Calculated properties

We ran DFT-HSE06 on Nb on Zr's site next to a vacancy of Zr in monoclinic ZrO2 in P21/c (in its lowest form at each charge) (remark: the supercell may bias an open shell's anisotropy; not checked against measurements) and found that its lowest eigenvalue of the elastic dipole tensor in charge state -4, with the Fermi level at the VBM (positive for lattice expansion) is -1.5 eV, its elastic dipole P_mid (intermediate eigenvalue, positive for outward expansion of the crystal), charge -4, EF = VBM is 7.1 eV and its maximum principal elastic dipole, charge -4, EF − E_VBM = 0 (positive for expansion) is 19.6 eV. We ran DFT-HSE06 on the La-Sn pair (La_Hf–Sn_Hf) in m-HfO2 (lowest-energy structure taken separately for each charge) (remark: the supercell may bias an open shell's anisotropy; not checked against measurements) and found that its lowest principal value of the force dipole tensor at defect charge q = 0 (positive when it dilates the crystal) is 12.8 eV, its second-largest principal component of the elastic dipole tensor for charge state 0 (positive if the defect expands the lattice) is 20.9 eV and its P1 in the 0 charge state (elastic dipole principal values ordered P1 ≥ P2 ≥ P3, positive for dilatation of the crystal) is 28.3 eV. We ran DD-r²SCAN on La incorporated on the Al sublattice (La_Al) in α-Al2O3 in R-3c, no. 167 (lowest-energy structure taken separately for each charge) (remark: the supercell may bias an open shell's anisotropy; not checked against measurements) and found that its lowest eigenvalue of the elastic dipole tensor in charge state +1, with the Fermi level at the VBM (positive for lattice expansion) is 29.8 eV, its elastic dipole P_mid (intermediate eigenvalue, positive for outward expansion of the crystal), charge +1, EF = VBM is 30.9 eV and its maximum principal elastic dipole, charge +1, EF − E_VBM = 0 (positive for expansion) is 37.1 eV. When the Al-Ga pair (Al_Ge–Ga_Ge) in rutile GeO2 (lowest-energy structure taken separately for each charge) is calculated with DFT-r2SCAN (remark: the pair may not be bound; not checked against measurements), the lowest eigenvalue of the elastic dipole tensor in charge state -2, with the Fermi level at the VBM (positive for lattice expansion) is 4.8 eV, the elastic dipole P_mid (intermediate eigenvalue, positive for outward expansion of the crystal), charge -2, EF = VBM is 5.7 eV and the maximum principal elastic dipole, charge -2, EF − E_VBM = 0 (positive for expansion) is 6.2 eV. We ran DD-r²SCAN on Ni incorporated on the Zn sublattice (Ni_Zn) in zinc-blende ZnTe (lowest-energy structure taken separately for each charge) (remark: not checked against measurements) and found that its lowest principal value of the force dipole tensor at defect charge q = 0 (positive when it dilates the crystal) is -2.0 eV, its second-largest principal component of the elastic dipole tensor for charge state 0 (positive if the defect expands the lattice) is -2.0 eV and its P1 in the 0 charge state (elastic dipole principal values ordered P1 ≥ P2 ≥ P3, positive for dilatation of the crystal) is 0.7 eV. We ran DFT-r2SCAN on Fe on Ga's site next to Si on Ga's site in beta-Ga2O3 in C2/m (in its lowest form at each charge) (remark: the supercell may bias an open shell's anisotropy; not checked against measurements) and found that its lowest eigenvalue of the elastic dipole tensor in charge state +1, with the Fermi level at the VBM (positive for lattice expansion) is -4.7 eV, its elastic dipole P_mid (intermediate eigenvalue, positive for outward expansion of the crystal), charge +1, EF = VBM is -3.4 eV and its maximum principal elastic dipole, charge +1, EF − E_VBM = 0 (positive for expansion) is -1.9 eV. We ran DD-r²SCAN on the Al-C pair (Al_Si–C_Si) in zinc-blende SiC (lowest-energy structure taken separately for each charge) (remark: not checked against measurements) and found that its lowest principal value of the force dipole tensor at defect charge q = 0 (positive when it dilates the crystal) is -12.4 eV, its second-largest principal component of the elastic dipole tensor for charge state 0 (positive if the defect expands the lattice) is -6.9 eV and its P1 in the 0 charge state (elastic dipole principal values ordered P1 ≥ P2 ≥ P3, positive for dilatation of the crystal) is -6.7 eV. We ran DD-r²SCAN on the B-Na pair (B_Mg–Na_Mg) in rock-salt MgO (lowest-energy structure taken separately for each charge) (remark: the supercell may bias an open shell's anisotropy; not checked against measurements) and found that its lowest eigenvalue of the elastic dipole tensor in charge state -1, with the Fermi level at the VBM (positive for lattice expansion) is 2.7 eV, its elastic dipole P_mid (intermediate eigenvalue, positive for outward expansion of the crystal), charge -1, EF = VBM is 5.0 eV and its maximum principal elastic dipole, charge -1, EF − E_VBM = 0 (positive for expansion) is 13.9 eV. We ran DFT-PBEsol on Mn at an interstitial site (Mn_i) in rhombohedral perovskite LaAlO3 (most stable configuration on the diffusion path) (remark: rough, as the host's stress is far from linear; a rival form or path lies close; the supercell may bias an open shell's anisotropy; not checked against measurements) and found that its lowest principal value of the force dipole tensor at defect charge q = 0 (positive when it dilates the crystal) is 8.9 eV, its second-largest principal component of the elastic dipole tensor for charge state 0 (positive if the defect expands the lattice) is 15.6 eV and its P1 in the 0 charge state (elastic dipole principal values ordered P1 ≥ P2 ≥ P3, positive for dilatation of the crystal) is 22.1 eV. When the La-vacancy pair (La_Hf–Va_O) in zircon-type HfSiO4 (lowest-energy structure taken separately for each charge) is calculated with DFT-r2SCAN (remark: not checked against measurements), the lowest eigenvalue of the elastic dipole tensor in charge state -1, with the Fermi level at the VBM (positive for lattice expansion) is 13.4 eV, the elastic dipole P_mid (intermediate eigenvalue, positive for outward expansion of the crystal), charge -1, EF = VBM is 20.9 eV and the maximum principal elastic dipole, charge -1, EF − E_VBM = 0 (positive for expansion) is 21.5 eV. We ran DFT-r2SCAN on the C-Mg pair (C_N–Mg_Si) in β-Si3N4 (lowest-energy structure taken separately for each charge) (remark: the supercell may bias an open shell's anisotropy; not checked against measurements) and found that its lowest principal value of the force dipole tensor at defect charge q = 0 (positive when it dilates the crystal) is 3.7 eV, its second-largest principal component of the elastic dipole tensor for charge state 0 (positive if the defect expands the lattice) is 16.5 eV and its P1 in the 0 charge state (elastic dipole principal values ordered P1 ≥ P2 ≥ P3, positive for dilatation of the crystal) is 24.7 eV. We ran DFT-HSE06 on Pd at an interstitial site (Pd_i) in c-BAs (most stable configuration on the diffusion path) (remark: not checked against measurements) and found that its lowest principal value of the force dipole tensor at defect charge q = 0 (positive when it dilates the crystal) is 13.7 eV, its second-largest principal component of the elastic dipole tensor for charge state 0 (positive if the defect expands the lattice) is 18.5 eV and its P1 in the 0 charge state (elastic dipole principal values ordered P1 ≥ P2 ≥ P3, positive for dilatation of the crystal) is 18.5 eV.